DFT results

Task: estimate the DFT-HSE06 result for O interstitial near the interface of SiO2 on the (0001) and (000-1) faces of 4H-SiC, model 3 (1.0 Å into the amorphous SiO2 from interface 1, the Si face, (0001), of 4H-SiC against SiO2, bonded to 2 Si at charge 0, bonded to 2 Si at charge -2) (remark: one site in one model; the defect moves or rebonds away from this site).
Answer: total spin magnetic moment (q = 0) 0.00 μB, shortest bond length of the O atom, to Si, charge state 0 1.636 Å and IAO charge of the O atom, charge state 0 -0.89 e

Q: What does DFT-HSE06 give for the C interstitial near the Al2O3/4H-SiC(0001) interface (1.7 Å into the amorphous Al2O3 from interface 2, the C face, (000-1), of 4H-SiC against Al2O3, bonded to 1 Al + 2 O at charge 0, bonded to 2 Al + 1 O at charge -4) (remark: one site in one model; involves a charge that breaks a bond of the interface's own; the defect moves or rebonds away from this site)?
A: The total spin magnetic moment (q = -4) is 0.00 μB, the shortest bond length of the C atom, to O, charge state -4 is 1.288 Å and the IAO charge of the C atom, charge state -4 is -0.16 e.

Task: estimate the DFT-HSE06 result for a single arsenic vacancy near the interface of fully strained Al0.25Ga0.75As on (001)-oriented GaAs (7.8 Å into the Al0.25Ga0.75As from interface 2, at a site bonded to 1 Al + 3 Ga) (remark: one site in one model).
Answer: total spin magnetic moment (q = -2) 1 μB, shortest distance between neighboring atoms across the vacancy, Al-Ga, charge state -2 2.69 Å and highest Hirshfeld atomic spin density, on Ga, q = -2 0.28 μB

Task: estimate the DFT-HSE06 result for substitutional Zn on an Al site near the amorphous Al2O3/amorphous InGa3Zn2O8 interface (2.0 Å into the amorphous Al2O3 from interface 2, at a site bonded to 4 O) (remark: one site in one model).
Answer: total spin magnetic moment (q = +1) 0.00 μB, shortest bond length of the Zn atom, to O, charge state +1 1.876 Å and IAO charge of the Zn atom, charge state +1 1.56 e

Q: What does HSE06+D3(BJ) give for W_Hf near the interface of monolayer WSe2 capped with amorphous HfO2 (1.8 Å into the amorphous HfO2 from interface 1, at a site bonded to 5 O) (remark: one site in one model)?
A: The total spin magnetic moment (q = -1) is 1 μB, the shortest bond length of the W atom, to O, charge state -1 is 1.808 Å, the IAO charge of the W atom, charge state -1 is 1.24 e and the highest Hirshfeld atomic spin density, on W, q = -1 is 0.77 μB.

Q: What does DFT-HSE06 give for a Si dangling bond (backed by two Si and one Ge, a model of the Pb1 centre) with Sb in place of the Si near the interface of SiO2 on Si0.75Ge0.25(001) pseudomorphic to Si (1.0 Å into the Si0.75Ge0.25 from interface 1) (remark: one site in one model)?
A: The total spin magnetic moment (q = 0) is 0.00 μB, the shortest bond length of the Sb atom, to Si, charge state 0 is 2.546 Å and the IAO charge of the Sb atom, charge state 0 is 0.02 e.

Task: estimate the DFT-HSE06 result for As_Ga near the Al2O3/As-terminated In0.5Ga0.5As(001) interface (5.4 Å into the In0.5Ga0.5As from interface 2, the lower As-terminated (001) face of In0.5Ga0.5As against Al2O3, at a site bonded to 4 As) (remark: one site in one model).
Answer: total spin magnetic moment (q = -2) 0.00 μB, d(As–As), shortest bond of the As atom, q = -2 2.492 Å and IAO charge of the As atom, charge state -2 0.20 e

Task: estimate the DFT-HSE06 result for substitutional N on an O site near the amorphous SiO2/amorphous InGaZnO4 interface (5.5 Å into the amorphous SiO2 from interface 1, at a site bonded to 2 Si) (remark: one site in one model).
Answer: total spin magnetic moment (q = +2) 1 μB, shortest bond length of the N atom, to O, charge state +2 1.413 Å, IAO charge of the N atom, charge state +2 -0.29 e and highest Hirshfeld atomic spin density, on N, q = +2 0.76 μB

Task: estimate the HSE06+D3(BJ) result for the O interstitial near the amorphous Al2O3/monolayer MoS2 interface (2.1 Å into the amorphous Al2O3 from interface 1, bonded to 1 Al + 1 O at charge +2, bonded to 2 Al + 1 H at charge -2) (remark: one site in one model).
Answer: total spin magnetic moment (q = +2) 0.00 μB, d(O–O), shortest bond of the O atom, q = +2 1.480 Å and IAO charge of the O atom, charge state +2 -0.46 e

Task: estimate the DFT-HSE06 result for missing O atom with N added, near the boundary of amorphous HfO2 on amorphous SiO2 (1.5 Å into the amorphous SiO2 from interface 1) (remark: one site in one model).
Answer: total spin magnetic moment (q = +1) 0.00 μB, shortest bond length of the N atom, to O, charge state +1 1.451 Å and IAO charge of the N atom, charge state +1 -0.63 e

Task: estimate the DFT-HSE06 result for Sb substituting for Si near the interface of SiO2 on Si3N4 (1.3 Å into the amorphous SiO2 from interface 2, at a site bonded to 1 N + 3 O) (remark: one site in one model).
Answer: total spin magnetic moment (q = 0) 1 μB, shortest bond length of the Sb atom, to O, charge state 0 1.918 Å, IAO charge of the Sb atom, charge state 0 1.83 e and highest Hirshfeld atomic spin density, on Sb, q = 0 0.45 μB

Q: What does DFT-HSE06 give for an N vacancy with added O near the interface of SiO2 on GaN(1-100) (0.5 Å into the GaN from interface 1) (remark: one site in one model)?
A: The total spin magnetic moment (q = -1) is 0.00 μB, the shortest bond length of the O atom, to Si, charge state -1 is 1.668 Å and the IAO charge of the O atom, charge state -1 is -0.81 e.

Q: What does HSE06+D3(BJ) give for an O vacancy near the interface of amorphous HfO2 on monolayer WS2 (3.0 Å into the amorphous HfO2 from interface 2, at a site bonded to 4 Hf) (remark: one site in one model)?
A: The total spin magnetic moment (q = 0) is 0.00 μB and the minimum Hf–Hf distance across the vacancy (q = 0) is 3.22 Å.

Task: estimate the HSE06-D3(BJ) on r²SCAN+rVV10 geometries result for an individual Br atom on an unsupported graphene layer without defects (at the transition state for passing through) (remark: bonds of the sheet break open).
Answer: M_tot (spin) 1 μB

Q: What does DFT-HSE06 give for interstitial H near the Si(111)/SiO2 interface (0.1 Å into the amorphous SiO2 from interface 1, bonded to 2 Si at charge +1, bonded to 1 Si at charge -1) (remark: one site in one model)?
A: The total spin magnetic moment (q = 0) is 1 μB, the shortest bond length of the H atom, to Si, charge state 0 is 1.490 Å, the IAO charge of the H atom, charge state 0 is -0.10 e and the highest Hirshfeld atomic spin density, on Si, q = 0 is 0.44 μB.

Q: What does DFT-HSE06 give for a Ga vacancy near the interface of Al2SiO5 on GaN(0001) (3.5 Å into the GaN from interface 1, the Ga face, (0001), of GaN against Al2SiO5, at a site bonded to 4 N) (remark: one site in one model)?
A: The total spin magnetic moment (q = 0) is 3 μB, the minimum N–N distance across the vacancy (q = 0) is 3.41 Å and the highest Hirshfeld atomic spin density, on N, q = 0 is 0.77 μB.